DFT results

r2SCAN+rVV10 gives CdBa2Se3 (space group Pnma) a closest Cd–Se contact distance of 2.63 Å and a closest Ba–Se contact distance of 3.23 Å.